Q: What does r²SCAN give for LiPdAl2 (space group Fm-3m)?
A: The enthalpy of formation is -0.65 eV/atom.

Task: estimate the GGA-PBEsol result for Sc3Zn2Al (space group Cmmm).
Answer: enthalpy of formation -0.42 eV/atom